First-principles data

compound  space group  system  method  remark  result
ordered Mg0.4Zn0.6S0.8Te0.2  R3m, No. 160  -  GGA-PBEsol  -  optical constant k at λ = 193 nm 1.958
ScB3N4  Amm2, No. 38  Ima2-ordered  B3PW91  doubtful: a label or description may not fit the structure that was computed  optical constant k at λ = 193 nm 1.050
SiO2  P-3m1  -  HSE06+BSE  -  optical constant k at λ = 193 nm 0.000
Fr2KScCl6  Fm-3m  -  GGA-PBEsol  -  optical constant k at λ = 193 nm 0.383; polarization-averaged long-wavelength refractive index 1.708; optical anisotropy Δn (n_e − n_o) 0.000
NaAlW2O8  P-3m1  -  GGA-PBEsol  doubtful: two programs disagree under PBEsol  optical constant k at λ = 193 nm 0.777
Hf2Fe2Ir2AlGa  P-4m2  -  r²SCAN  doubtful: two programs disagree under PBEsol  optical constant k at λ = 193 nm 2.382
wolframite indium tantalate  -  (010) plane strained biaxially by +2%  GGA-PBEsol  doubtful: two programs disagree under PBEsol  optical constant k at λ = 193 nm 1.534
CuCoRhF6  P312, No. 149  -  GGA-PBEsol  doubtful: two programs disagree under PBEsol  optical constant k at λ = 193 nm 1.006
AlAsSiS  P3m1, No. 156  -  PBEsol+D3(BJ)  -  optical constant k at λ = 193 nm 2.966
YLuLa2O6  P-3m1  -  GGA-PBEsol  -  optical constant k at λ = 193 nm 1.299
molybdenum trichloride  Pm-3m, No. 221  P = 1.5 GPa  LDA  doubtful  optical constant k at λ = 193 nm 1.192
SrTaNO2  Pmc21  +2% uniaxial strain along [010]  HSE06  doubtful: two programs disagree under PBEsol  optical constant k at λ = 193 nm 0.982
PbSrAsBr  R3m, No. 160  -  rev-vdW-DF2  -  optical constant k at λ = 193 nm 1.449
ScSeCl  Pmmn, No. 59  -  rev-vdW-DF2  -  optical constant k at λ = 193 nm 1.364
LuNbO4  I41/amd  -  GGA-PBEsol  -  optical constant k at λ = 193 nm 1.351
AgAlGeS4  I-4  -  r²SCAN  -  optical constant k at λ = 193 nm 1.499
LaLu2TaO7  Cmcm, No. 63  -  r²SCAN  doubtful: two programs disagree under PBEsol  optical constant k at λ = 193 nm 0.908
MgVO3  Cmcm, No. 63  (010) plane strained biaxially by -3%  GGA-PBEsol  doubtful: two programs disagree under PBEsol  optical constant k at λ = 193 nm 1.072
ordered Hf0.5Ti0.5GeO4  I-4, No. 82  (001) plane strained biaxially by +1.6%  GGA-PBEsol  doubtful: two programs disagree under PBEsol  optical constant k at λ = 193 nm 1.261
SrHfSe3  Amm2  -  GGA-PBEsol  -  optical constant k at λ = 193 nm 2.134
2H-YCuO2  -  -  r²SCAN  doubtful: two programs disagree under PBEsol  optical constant k at λ = 193 nm 0.958
tetragonal TaRu  -  -  r²SCAN  doubtful: two programs disagree under PBEsol  optical constant k at λ = 193 nm 3.329
CsO2I  C2/c  -  r²SCAN  -  optical constant k at λ = 193 nm 0.475
Ca2RuO4  Cmce  at 8 GPa  r²SCAN  doubtful: two programs disagree under PBEsol  optical constant k at λ = 193 nm 1.017
KNbO3  Pm-3m  +1% uniaxial strain along [001]  GGA-PBEsol  doubtful: two programs disagree under PBEsol  optical constant k at λ = 193 nm 0.578
ordered Ga0.5Al0.5P0.625As0.375  Pmm2, No. 25  P = 8 GPa  GGA-PBEsol  doubtful  optical constant k at λ = 193 nm 2.916
CaGeS2  Fd-3m, No. 227  -  GGA-PBEsol  -  optical constant k at λ = 193 nm 2.599
CaPbMo2O8  I-4, No. 82  -  r²SCAN  doubtful: two programs disagree under PBEsol  optical constant k at λ = 193 nm 0.835
YScO3  Pnma  -  r²SCAN  doubtful: two programs disagree under PBEsol  optical constant k at λ = 193 nm 0.999
Pb4CdS3Se2  I4/mmm, No. 139  -  GGA-PBEsol  -  optical constant k at λ = 193 nm 1.585
Cs4Cu2PBi  Amm2, No. 38  -  GGA-PBEsol  -  optical constant k at λ = 193 nm 1.072
FeNiHf2O6  R3, No. 146  -  GGA-PBEsol  doubtful: two programs disagree under PBEsol  optical constant k at λ = 193 nm 1.013